{"formula": "orthorhombic CdCu₂SiS₄", "sg": "No. 31", "case": "temperature: 300, mass of: Cd, mass: 55.9", "xc": "Boltzmann equation in r2SCAN, with Cd's mass set to 55.9", "share of the lattice thermal conductivity that is tunnelling between modes at 300 K by the Boltzmann equation in r2SCAN, with one element's mass changed [%]": 4.18, "share of the heat-carrying phonons' scattering that is by four-phonon collisions at 300 K by the Boltzmann equation in r2SCAN, with one element's mass changed [%]": 13.0, "free path beyond which half of the heat is carried at 300 K by the Boltzmann equation in r2SCAN, with one element's mass changed [nm]": 108.8, "lattice thermal conductivity along a at 300 K by the Boltzmann equation in r2SCAN, with one element's mass changed [W/(m K)]": 4.02, "lattice thermal conductivity along b at 300 K by the Boltzmann equation in r2SCAN, with one element's mass changed [W/(m K)]": 3.41, "lattice thermal conductivity along c at 300 K by the Boltzmann equation in r2SCAN, with one element's mass changed [W/(m K)]": 4.36}
{"formula": "rhombohedral Sr₂PCl", "sg": "No. 166", "case": "temperature: 300, mass of: Cl, mass: 79.9", "xc": "Boltzmann equation in r2SCAN+rVV10, with Cl's mass set to 79.9", "share of the lattice thermal conductivity that is tunnelling between modes at 300 K by the Boltzmann equation in r2SCAN, with one element's mass changed [%]": 4.11, "share of the heat-carrying phonons' scattering that is by four-phonon collisions at 300 K by the Boltzmann equation in r2SCAN, with one element's mass changed [%]": 25.0, "free path beyond which half of the heat is carried at 300 K by the Boltzmann equation in r2SCAN, with one element's mass changed [nm]": 8.0, "lattice thermal conductivity along a at 300 K by the Boltzmann equation in r2SCAN, with one element's mass changed [W/(m K)]": 2.09, "lattice thermal conductivity along b at 300 K by the Boltzmann equation in r2SCAN, with one element's mass changed [W/(m K)]": 2.09, "lattice thermal conductivity along c at 300 K by the Boltzmann equation in r2SCAN, with one element's mass changed [W/(m K)]": 1.46}
{"formula": "trigonal Bi₂Sr₂Se₅", "sg": "No. 164", "case": "temperature: 300, mass of: Sr, mass: 207.2", "xc": "Boltzmann equation in r2SCAN+rVV10, with Sr's mass set to 207.2", "share of the lattice thermal conductivity that is tunnelling between modes at 300 K by the Boltzmann equation in r2SCAN, with one element's mass changed [%]": 6.45, "share of the heat-carrying phonons' scattering that is by four-phonon collisions at 300 K by the Boltzmann equation in r2SCAN, with one element's mass changed [%]": 7.6, "free path beyond which half of the heat is carried at 300 K by the Boltzmann equation in r2SCAN, with one element's mass changed [nm]": 31.4, "lattice thermal conductivity along a at 300 K by the Boltzmann equation in r2SCAN, with one element's mass changed [W/(m K)]": 2.57, "lattice thermal conductivity along b at 300 K by the Boltzmann equation in r2SCAN, with one element's mass changed [W/(m K)]": 2.57, "lattice thermal conductivity along c at 300 K by the Boltzmann equation in r2SCAN, with one element's mass changed [W/(m K)]": 0.69}
{"formula": "orthorhombic Ta₂BaO₆", "sg": "No. 63", "case": "temperature: 300, mass of: Ta, mass: 92.9", "xc": "Boltzmann equation in r2SCAN, with Ta's mass set to 92.9", "share of the lattice thermal conductivity that is tunnelling between modes at 300 K by the Boltzmann equation in r2SCAN, with one element's mass changed [%]": 30.75, "share of the heat-carrying phonons' scattering that is by four-phonon collisions at 300 K by the Boltzmann equation in r2SCAN, with one element's mass changed [%]": 9.6, "free path beyond which half of the heat is carried at 300 K by the Boltzmann equation in r2SCAN, with one element's mass changed [nm]": 5.0, "lattice thermal conductivity along a at 300 K by the Boltzmann equation in r2SCAN, with one element's mass changed [W/(m K)]": 4.83, "lattice thermal conductivity along b at 300 K by the Boltzmann equation in r2SCAN, with one element's mass changed [W/(m K)]": 1.74, "lattice thermal conductivity along c at 300 K by the Boltzmann equation in r2SCAN, with one element's mass changed [W/(m K)]": 1.70}
{"formula": "SnAsS", "sg": "P-1", "case": "temperature: 300, mass of: Sn, mass: 72.6", "xc": "Boltzmann equation in r2SCAN+rVV10, with Sn's mass set to 72.6", "share of the lattice thermal conductivity that is tunnelling between modes at 300 K by the Boltzmann equation in r2SCAN, with one element's mass changed [%]": 1.94, "share of the heat-carrying phonons' scattering that is by four-phonon collisions at 300 K by the Boltzmann equation in r2SCAN, with one element's mass changed [%]": 14.1, "free path beyond which half of the heat is carried at 300 K by the Boltzmann equation in r2SCAN, with one element's mass changed [nm]": 21.7, "lattice thermal conductivity along a at 300 K by the Boltzmann equation in r2SCAN, with one element's mass changed [W/(m K)]": 2.62, "lattice thermal conductivity along b at 300 K by the Boltzmann equation in r2SCAN, with one element's mass changed [W/(m K)]": 6.54, "lattice thermal conductivity along c at 300 K by the Boltzmann equation in r2SCAN, with one element's mass changed [W/(m K)]": 2.37}
{"formula": "SrZnOTe", "sg": "P63mc", "case": "temperature: 300, mass of: Sr, mass: 177.0", "xc": "Boltzmann equation in r2SCAN, with Sr's mass set to 177", "share of the lattice thermal conductivity that is tunnelling between modes at 300 K by the Boltzmann equation in r2SCAN, with one element's mass changed [%]": 1.18, "share of the heat-carrying phonons' scattering that is by four-phonon collisions at 300 K by the Boltzmann equation in r2SCAN, with one element's mass changed [%]": 13.5, "free path beyond which half of the heat is carried at 300 K by the Boltzmann equation in r2SCAN, with one element's mass changed [nm]": 24.1, "lattice thermal conductivity along a at 300 K by the Boltzmann equation in r2SCAN, with one element's mass changed [W/(m K)]": 5.54, "lattice thermal conductivity along b at 300 K by the Boltzmann equation in r2SCAN, with one element's mass changed [W/(m K)]": 5.54, "lattice thermal conductivity along c at 300 K by the Boltzmann equation in r2SCAN, with one element's mass changed [W/(m K)]": 2.16}
{"formula": "Hg2Mo2O7", "sg": "P-1", "case": "temperature: 300, mass of: Hg, mass: 107.9", "xc": "Boltzmann equation in r2SCAN, with Hg's mass set to 107.9", "share of the lattice thermal conductivity that is tunnelling between modes at 300 K by the Boltzmann equation in r2SCAN, with one element's mass changed [%]": 18.84, "share of the heat-carrying phonons' scattering that is by four-phonon collisions at 300 K by the Boltzmann equation in r2SCAN, with one element's mass changed [%]": 18.7, "free path beyond which half of the heat is carried at 300 K by the Boltzmann equation in r2SCAN, with one element's mass changed [nm]": 9.0, "lattice thermal conductivity along a at 300 K by the Boltzmann equation in r2SCAN, with one element's mass changed [W/(m K)]": 2.89, "lattice thermal conductivity along b at 300 K by the Boltzmann equation in r2SCAN, with one element's mass changed [W/(m K)]": 2.04, "lattice thermal conductivity along c at 300 K by the Boltzmann equation in r2SCAN, with one element's mass changed [W/(m K)]": 2.68}
{"formula": "MgSb2O6", "sg": "P42/mnm", "case": "temperature: 300, mass of: Sb, mass: 300.0", "xc": "Boltzmann equation in r2SCAN, with Sb's mass set to 300", "share of the lattice thermal conductivity that is tunnelling between modes at 300 K by the Boltzmann equation in r2SCAN, with one element's mass changed [%]": 0.94, "share of the heat-carrying phonons' scattering that is by four-phonon collisions at 300 K by the Boltzmann equation in r2SCAN, with one element's mass changed [%]": 2.5, "free path beyond which half of the heat is carried at 300 K by the Boltzmann equation in r2SCAN, with one element's mass changed [nm]": 143.4, "lattice thermal conductivity along a at 300 K by the Boltzmann equation in r2SCAN, with one element's mass changed [W/(m K)]": 26.46, "lattice thermal conductivity along b at 300 K by the Boltzmann equation in r2SCAN, with one element's mass changed [W/(m K)]": 26.46, "lattice thermal conductivity along c at 300 K by the Boltzmann equation in r2SCAN, with one element's mass changed [W/(m K)]": 29.12}
{"formula": "cubic ordered CaSe₀.₂₅S₀.₇₅", "sg": "No. 221", "case": "temperature: 300, grain: 20, mass of: Se, mass: 32.1", "xc": "Boltzmann equation in r2SCAN, with Se's mass set to 32.1", "share of the lattice thermal conductivity that is tunnelling between modes at 300 K by the Boltzmann equation in r2SCAN, with one element's mass changed [%]": 2.20, "share of the heat-carrying phonons' scattering that is by four-phonon collisions at 300 K by the Boltzmann equation in r2SCAN, with one element's mass changed [%]": 14.1, "free path beyond which half of the heat is carried at 300 K by the Boltzmann equation in r2SCAN, with one element's mass changed [nm]": 40.8, "lattice thermal conductivity along a at 300 K by the Boltzmann equation in r2SCAN, with one element's mass changed [W/(m K)]": 17.39, "lattice thermal conductivity along b at 300 K by the Boltzmann equation in r2SCAN, with one element's mass changed [W/(m K)]": 17.39, "lattice thermal conductivity along c at 300 K by the Boltzmann equation in r2SCAN, with one element's mass changed [W/(m K)]": 17.39}
{"formula": "tetragonal GaCu₂BSe₄", "sg": "No. 82", "case": "temperature: 300, mass of: Cu, mass: 107.9", "xc": "Boltzmann equation in r2SCAN, with Cu's mass set to 107.9", "share of the lattice thermal conductivity that is tunnelling between modes at 300 K by the Boltzmann equation in r2SCAN, with one element's mass changed [%]": 3.00, "share of the heat-carrying phonons' scattering that is by four-phonon collisions at 300 K by the Boltzmann equation in r2SCAN, with one element's mass changed [%]": 9.0, "free path beyond which half of the heat is carried at 300 K by the Boltzmann equation in r2SCAN, with one element's mass changed [nm]": 125.2, "lattice thermal conductivity along a at 300 K by the Boltzmann equation in r2SCAN, with one element's mass changed [W/(m K)]": 3.79, "lattice thermal conductivity along b at 300 K by the Boltzmann equation in r2SCAN, with one element's mass changed [W/(m K)]": 3.79, "lattice thermal conductivity along c at 300 K by the Boltzmann equation in r2SCAN, with one element's mass changed [W/(m K)]": 3.93}
{"formula": "monoclinic NbScSr₂O₆", "sg": "No. 14", "case": "temperature: 300, mass of: Sc, mass: 167.3", "xc": "Boltzmann equation in r2SCAN, with Sc's mass set to 167.3", "share of the lattice thermal conductivity that is tunnelling between modes at 300 K by the Boltzmann equation in r2SCAN, with one element's mass changed [%]": 16.00, "share of the heat-carrying phonons' scattering that is by four-phonon collisions at 300 K by the Boltzmann equation in r2SCAN, with one element's mass changed [%]": 13.0, "free path beyond which half of the heat is carried at 300 K by the Boltzmann equation in r2SCAN, with one element's mass changed [nm]": 14.8, "lattice thermal conductivity along a at 300 K by the Boltzmann equation in r2SCAN, with one element's mass changed [W/(m K)]": 3.27, "lattice thermal conductivity along b at 300 K by the Boltzmann equation in r2SCAN, with one element's mass changed [W/(m K)]": 3.43, "lattice thermal conductivity along c at 300 K by the Boltzmann equation in r2SCAN, with one element's mass changed [W/(m K)]": 3.22}
{"formula": "trigonal GaGeO₃", "sg": "No. 162", "case": "temperature: 300, mass of: Ga, mass: 280.0", "xc": "Boltzmann equation in r2SCAN, with Ga's mass set to 280", "share of the lattice thermal conductivity that is tunnelling between modes at 300 K by the Boltzmann equation in r2SCAN, with one element's mass changed [%]": 1.00, "share of the heat-carrying phonons' scattering that is by four-phonon collisions at 300 K by the Boltzmann equation in r2SCAN, with one element's mass changed [%]": 5.0, "free path beyond which half of the heat is carried at 300 K by the Boltzmann equation in r2SCAN, with one element's mass changed [nm]": 454.8, "lattice thermal conductivity along a at 300 K by the Boltzmann equation in r2SCAN, with one element's mass changed [W/(m K)]": 23.09, "lattice thermal conductivity along b at 300 K by the Boltzmann equation in r2SCAN, with one element's mass changed [W/(m K)]": 23.09, "lattice thermal conductivity along c at 300 K by the Boltzmann equation in r2SCAN, with one element's mass changed [W/(m K)]": 15.94}
{"formula": "rhombohedral Ta₄Ag₂O₁₁", "sg": "No. 167", "case": "temperature: 300, grain: 20, mass of: Ag, mass: 4.0", "xc": "Boltzmann equation in r2SCAN, with Ag's mass set to 4", "share of the lattice thermal conductivity that is tunnelling between modes at 300 K by the Boltzmann equation in r2SCAN, with one element's mass changed [%]": 46.95, "share of the heat-carrying phonons' scattering that is by four-phonon collisions at 300 K by the Boltzmann equation in r2SCAN, with one element's mass changed [%]": 20.3, "free path beyond which half of the heat is carried at 300 K by the Boltzmann equation in r2SCAN, with one element's mass changed [nm]": 3.5, "lattice thermal conductivity along a at 300 K by the Boltzmann equation in r2SCAN, with one element's mass changed [W/(m K)]": 1.40, "lattice thermal conductivity along b at 300 K by the Boltzmann equation in r2SCAN, with one element's mass changed [W/(m K)]": 1.40, "lattice thermal conductivity along c at 300 K by the Boltzmann equation in r2SCAN, with one element's mass changed [W/(m K)]": 2.27}
{"formula": "lisiguangite (PtCuBiS₃)", "case": "temperature: 300, mass of: S, mass: 156.0", "xc": "Boltzmann equation in r2SCAN+rVV10, with S's mass set to 156", "share of the lattice thermal conductivity that is tunnelling between modes at 300 K by the Boltzmann equation in r2SCAN, with one element's mass changed [%]": 5.48, "share of the heat-carrying phonons' scattering that is by four-phonon collisions at 300 K by the Boltzmann equation in r2SCAN, with one element's mass changed [%]": 7.4, "free path beyond which half of the heat is carried at 300 K by the Boltzmann equation in r2SCAN, with one element's mass changed [nm]": 44.9, "lattice thermal conductivity along a at 300 K by the Boltzmann equation in r2SCAN, with one element's mass changed [W/(m K)]": 2.18, "lattice thermal conductivity along b at 300 K by the Boltzmann equation in r2SCAN, with one element's mass changed [W/(m K)]": 2.71, "lattice thermal conductivity along c at 300 K by the Boltzmann equation in r2SCAN, with one element's mass changed [W/(m K)]": 1.74}
{"formula": "Al2GeTe", "sg": "I-42d", "case": "temperature: 300, mass of: Al, mass: 9.0", "xc": "Boltzmann equation in r2SCAN, with Al's mass set to 9", "share of the lattice thermal conductivity that is tunnelling between modes at 300 K by the Boltzmann equation in r2SCAN, with one element's mass changed [%]": 0.49, "share of the heat-carrying phonons' scattering that is by four-phonon collisions at 300 K by the Boltzmann equation in r2SCAN, with one element's mass changed [%]": 7.4, "free path beyond which half of the heat is carried at 300 K by the Boltzmann equation in r2SCAN, with one element's mass changed [nm]": 303.7, "lattice thermal conductivity along a at 300 K by the Boltzmann equation in r2SCAN, with one element's mass changed [W/(m K)]": 30.26, "lattice thermal conductivity along b at 300 K by the Boltzmann equation in r2SCAN, with one element's mass changed [W/(m K)]": 30.26, "lattice thermal conductivity along c at 300 K by the Boltzmann equation in r2SCAN, with one element's mass changed [W/(m K)]": 26.73}
{"formula": "tetragonal ZnAg₂SiTe₄", "sg": "No. 82", "case": "temperature: 300, mass of: Si, mass: 118.7", "xc": "Boltzmann equation in r2SCAN+rVV10, with Si's mass set to 118.7", "share of the lattice thermal conductivity that is tunnelling between modes at 300 K by the Boltzmann equation in r2SCAN, with one element's mass changed [%]": 8.00, "share of the heat-carrying phonons' scattering that is by four-phonon collisions at 300 K by the Boltzmann equation in r2SCAN, with one element's mass changed [%]": 25.0, "free path beyond which half of the heat is carried at 300 K by the Boltzmann equation in r2SCAN, with one element's mass changed [nm]": 37.0, "lattice thermal conductivity along a at 300 K by the Boltzmann equation in r2SCAN, with one element's mass changed [W/(m K)]": 1.18, "lattice thermal conductivity along b at 300 K by the Boltzmann equation in r2SCAN, with one element's mass changed [W/(m K)]": 1.18, "lattice thermal conductivity along c at 300 K by the Boltzmann equation in r2SCAN, with one element's mass changed [W/(m K)]": 1.11}
{"formula": "Bi2Al4O9", "sg": "Pbam", "case": "temperature: 300, mass of: Bi, mass: 27.0", "xc": "Boltzmann equation in r2SCAN, with Bi's mass set to 27", "share of the lattice thermal conductivity that is tunnelling between modes at 300 K by the Boltzmann equation in r2SCAN, with one element's mass changed [%]": 6.14, "share of the heat-carrying phonons' scattering that is by four-phonon collisions at 300 K by the Boltzmann equation in r2SCAN, with one element's mass changed [%]": 5.4, "free path beyond which half of the heat is carried at 300 K by the Boltzmann equation in r2SCAN, with one element's mass changed [nm]": 66.6, "lattice thermal conductivity along a at 300 K by the Boltzmann equation in r2SCAN, with one element's mass changed [W/(m K)]": 9.34, "lattice thermal conductivity along b at 300 K by the Boltzmann equation in r2SCAN, with one element's mass changed [W/(m K)]": 11.64, "lattice thermal conductivity along c at 300 K by the Boltzmann equation in r2SCAN, with one element's mass changed [W/(m K)]": 13.19}
{"formula": "K2MgTe2", "sg": "Ibam", "case": "temperature: 300, mass of: K, mass: 234.0", "xc": "Boltzmann equation in r2SCAN+rVV10, with K's mass set to 234", "share of the lattice thermal conductivity that is tunnelling between modes at 300 K by the Boltzmann equation in r2SCAN, with one element's mass changed [%]": 11.60, "share of the heat-carrying phonons' scattering that is by four-phonon collisions at 300 K by the Boltzmann equation in r2SCAN, with one element's mass changed [%]": 13.2, "free path beyond which half of the heat is carried at 300 K by the Boltzmann equation in r2SCAN, with one element's mass changed [nm]": 18.2, "lattice thermal conductivity along a at 300 K by the Boltzmann equation in r2SCAN, with one element's mass changed [W/(m K)]": 0.50, "lattice thermal conductivity along b at 300 K by the Boltzmann equation in r2SCAN, with one element's mass changed [W/(m K)]": 0.40, "lattice thermal conductivity along c at 300 K by the Boltzmann equation in r2SCAN, with one element's mass changed [W/(m K)]": 0.88}
{"formula": "cubic BiPdLa", "sg": "No. 216", "case": "temperature: 300, mass of: Pd, mass: 27.0", "xc": "Boltzmann equation in r2SCAN, with Pd's mass set to 27", "share of the lattice thermal conductivity that is tunnelling between modes at 300 K by the Boltzmann equation in r2SCAN, with one element's mass changed [%]": 1.00, "share of the heat-carrying phonons' scattering that is by four-phonon collisions at 300 K by the Boltzmann equation in r2SCAN, with one element's mass changed [%]": 8.0, "free path beyond which half of the heat is carried at 300 K by the Boltzmann equation in r2SCAN, with one element's mass changed [nm]": 42.3, "lattice thermal conductivity along a at 300 K by the Boltzmann equation in r2SCAN, with one element's mass changed [W/(m K)]": 4.67, "lattice thermal conductivity along b at 300 K by the Boltzmann equation in r2SCAN, with one element's mass changed [W/(m K)]": 4.67, "lattice thermal conductivity along c at 300 K by the Boltzmann equation in r2SCAN, with one element's mass changed [W/(m K)]": 4.67}
{"formula": "defect chalcopyrite Ga₂CdTe₄", "case": "temperature: 300, grain: 20, mass of: Cd, mass: 65.4", "xc": "Boltzmann equation in r2SCAN, with Cd's mass set to 65.4", "share of the lattice thermal conductivity that is tunnelling between modes at 300 K by the Boltzmann equation in r2SCAN, with one element's mass changed [%]": 1.09, "share of the heat-carrying phonons' scattering that is by four-phonon collisions at 300 K by the Boltzmann equation in r2SCAN, with one element's mass changed [%]": 9.0, "free path beyond which half of the heat is carried at 300 K by the Boltzmann equation in r2SCAN, with one element's mass changed [nm]": 96.6, "lattice thermal conductivity along a at 300 K by the Boltzmann equation in r2SCAN, with one element's mass changed [W/(m K)]": 3.77, "lattice thermal conductivity along b at 300 K by the Boltzmann equation in r2SCAN, with one element's mass changed [W/(m K)]": 3.77, "lattice thermal conductivity along c at 300 K by the Boltzmann equation in r2SCAN, with one element's mass changed [W/(m K)]": 4.81}
{"formula": "orthorhombic Sn₂SrO₃", "sg": "No. 62", "case": "temperature: 300, mass of: Sr, mass: 40.1", "xc": "Boltzmann equation in r2SCAN, with Sr's mass set to 40.1", "share of the lattice thermal conductivity that is tunnelling between modes at 300 K by the Boltzmann equation in r2SCAN, with one element's mass changed [%]": 7.41, "share of the heat-carrying phonons' scattering that is by four-phonon collisions at 300 K by the Boltzmann equation in r2SCAN, with one element's mass changed [%]": 5.7, "free path beyond which half of the heat is carried at 300 K by the Boltzmann equation in r2SCAN, with one element's mass changed [nm]": 23.5, "lattice thermal conductivity along a at 300 K by the Boltzmann equation in r2SCAN, with one element's mass changed [W/(m K)]": 2.44, "lattice thermal conductivity along b at 300 K by the Boltzmann equation in r2SCAN, with one element's mass changed [W/(m K)]": 6.20, "lattice thermal conductivity along c at 300 K by the Boltzmann equation in r2SCAN, with one element's mass changed [W/(m K)]": 1.96}
{"formula": "scheelite-type YAsO₄", "sg": "No. 88", "case": "temperature: 300, grain: 20, mass of: Y, mass: 175.0", "xc": "Boltzmann equation in r2SCAN, with Y's mass set to 175", "share of the lattice thermal conductivity that is tunnelling between modes at 300 K by the Boltzmann equation in r2SCAN, with one element's mass changed [%]": 2.38, "share of the heat-carrying phonons' scattering that is by four-phonon collisions at 300 K by the Boltzmann equation in r2SCAN, with one element's mass changed [%]": 2.7, "free path beyond which half of the heat is carried at 300 K by the Boltzmann equation in r2SCAN, with one element's mass changed [nm]": 49.2, "lattice thermal conductivity along a at 300 K by the Boltzmann equation in r2SCAN, with one element's mass changed [W/(m K)]": 9.87, "lattice thermal conductivity along b at 300 K by the Boltzmann equation in r2SCAN, with one element's mass changed [W/(m K)]": 9.87, "lattice thermal conductivity along c at 300 K by the Boltzmann equation in r2SCAN, with one element's mass changed [W/(m K)]": 6.84}
{"formula": "MgCd4O5", "sg": "I-4", "case": "temperature: 300, mass of: Mg, mass: 112.4", "xc": "Boltzmann equation in r2SCAN, with Mg's mass set to 112.4", "share of the lattice thermal conductivity that is tunnelling between modes at 300 K by the Boltzmann equation in r2SCAN, with one element's mass changed [%]": 1.71, "share of the heat-carrying phonons' scattering that is by four-phonon collisions at 300 K by the Boltzmann equation in r2SCAN, with one element's mass changed [%]": 13.4, "free path beyond which half of the heat is carried at 300 K by the Boltzmann equation in r2SCAN, with one element's mass changed [nm]": 63.8, "lattice thermal conductivity along a at 300 K by the Boltzmann equation in r2SCAN, with one element's mass changed [W/(m K)]": 10.44, "lattice thermal conductivity along b at 300 K by the Boltzmann equation in r2SCAN, with one element's mass changed [W/(m K)]": 10.44, "lattice thermal conductivity along c at 300 K by the Boltzmann equation in r2SCAN, with one element's mass changed [W/(m K)]": 8.78}
{"formula": "tetragonal ordered MgSe₀.₅S₀.₅", "sg": "No. 115", "case": "temperature: 300, mass of: Mg, mass: 65.4", "xc": "Boltzmann equation in r2SCAN, with Mg's mass set to 65.4", "share of the lattice thermal conductivity that is tunnelling between modes at 300 K by the Boltzmann equation in r2SCAN, with one element's mass changed [%]": 0.48, "share of the heat-carrying phonons' scattering that is by four-phonon collisions at 300 K by the Boltzmann equation in r2SCAN, with one element's mass changed [%]": 10.7, "free path beyond which half of the heat is carried at 300 K by the Boltzmann equation in r2SCAN, with one element's mass changed [nm]": 92.6, "lattice thermal conductivity along a at 300 K by the Boltzmann equation in r2SCAN, with one element's mass changed [W/(m K)]": 16.40, "lattice thermal conductivity along b at 300 K by the Boltzmann equation in r2SCAN, with one element's mass changed [W/(m K)]": 16.40, "lattice thermal conductivity along c at 300 K by the Boltzmann equation in r2SCAN, with one element's mass changed [W/(m K)]": 13.71}